First-principles data

According to r2SCAN, Pt₃Sr₂Ba₂ (C2/m, no. 12) has a magnitude of e²qQ/h at the Sr site of 17.9 MHz and a highest NQR transition frequency for Sr of 2.96 MHz. At the r2SCAN level, Ni₂SeS (P3m1, no. 156) shows a formation enthalpy of -0.31 eV/atom. According to r2SCAN shifted to the HSE06 gap, SrCaSn (P21/m) has a long-wavelength refractive index of 3.68, an electronic dielectric constant of 13.5, an optical constant n at 589 nm of 4.31, a Δn(λ → ∞) of 0.087, a double refraction for 589 nm light of 0.923 and a photon energy at which the direct absorption coefficient reaches 1 μm⁻¹ of 0.73 eV. According to r2SCAN, La2Au2Ga3 (C2/m) has a free-carrier plasma frequency of 3.77 eV, an rms electron group velocity at EF of 4.50 ×10⁵ m/s, a ρ0 × λ of 17.3 ×10⁻¹⁶ Ω m², a smallest intraband plasma frequency of 3.64 eV, a max. plasma freq. of 3.94 eV and a resistivity scaling figure of merit ρλ for the best axis of 15.0 ×10⁻¹⁶ Ω m².